DFT results

GW (G0W0@PBE) gives orthorhombic NaOH (pressure: 6 GPa) a calculated bandgap energy of 6.76 eV.
HSE gives Al₂In₂AsSb₃ (No. 25) ((100)-plane biaxial strain: -0.8%) a calculated bandgap energy of 1.08 eV.
PW91 predicts that NbCrSi (P-62m) (on the lattice of NbCrGe) has a calculated bandgap energy of 0.00 eV.
LDA (VWN) predicts that spinel In₂CdO₄ (No. 227) ((110)-plane biaxial strain: -2%) has a calculated bandgap energy of 0.80 eV.